Computed values

Compound & Space group & Theory & Result \\
\hline
(CH4)(S8) & P4/n & r2SCAN+rVV10 for the defects, against the other code's G0W0 band edges & p-type Fermi-level pinning energy relative to the G₀W₀ valence band maximum 0.59 eV \\
tetragonal AgLa$_{15}$O$_{24}$ & I4/m & r2SCAN for the defects, against the other code's G0W0 band edges & p-type Fermi-level pinning energy relative to the G₀W₀ valence band maximum 1.09 eV; n-type Fermi-level limit below the G₀W₀ conduction band edge 0.53 eV \\
monoclinic SrBa$_{2}$TeO$_{6}$ & C2/m & r2SCAN+rVV10 for the defects, against the other code's G0W0 band edges & p-type Fermi-level pinning energy relative to the G₀W₀ valence band maximum 1.47 eV; n-type Fermi-level limit below the G₀W₀ conduction band edge 1.70 eV \\
Y2In4O9 & P63cm & r2SCAN for the defects, against the other code's G0W0 band edges & p-type Fermi-level pinning energy relative to the G₀W₀ valence band maximum 1.57 eV; n-type Fermi-level limit below the G₀W₀ conduction band edge -1.33 eV \\